formula; symmetry; case; method; frequency below which phonons contribute 50% of κL [1/cm]; frequency below which phonons contribute 90% of κL [1/cm]
Ru(TeO3)2; P21/c; at 600 K; DFT (r2SCAN); 38; 125